Calculated properties

[DFT-PBEsol] Fe4CoGe [No. 123]: net magnetic moment μ = 0.00 μ_B/atom